crystal, symmetry, method, result
WFeGe, F4̄3m, r²SCAN, calculated minimum direct energy gap 1.17 eV
BaMgTe₂, I4̄2d, HSE, calculated minimum direct energy gap 2.38 eV; calculated fundamental gap including spin–orbit effects 2.27 eV
Na3PO4, P-43n, r²SCAN, calculated minimum direct energy gap 4.60 eV
NaLaO2, R-3m, HSE, calculated minimum direct energy gap 4.97 eV
YAgZnAs2, P3m1, HSE, calculated minimum direct energy gap 0.94 eV; calculated fundamental gap including spin–orbit effects 0.82 eV; volumetric mass density 6.45 g/cm3; energy above the convex hull of competing phases 42 meV atom⁻¹
SrAgCuTe₂, Pnma, HSE06+D3, calculated minimum direct energy gap 1.73 eV; calculated fundamental gap including spin–orbit effects 1.51 eV; volumetric mass density 6.84 g/cm3; energy above the convex hull of competing phases 18 meV atom⁻¹
SrAgAs, P6₃/mmc, r2SCANh, calculated minimum direct energy gap 0.54 eV; calculated fundamental gap including spin–orbit effects 0.49 eV; volumetric mass density 6.03 g/cm3; energy above the convex hull of competing phases -74 meV atom⁻¹
GaV₃O₉, P6₃/m, HSE, calculated minimum direct energy gap 4.36 eV